First-principles data

PH2(ads) on Cu(111) by rev-vdW-DF2 → d_min(P–Cu), adsorbate P to surface Cu 2.24 Å, phosphorus–hydrogen bond length in the adsorbate 1.42 Å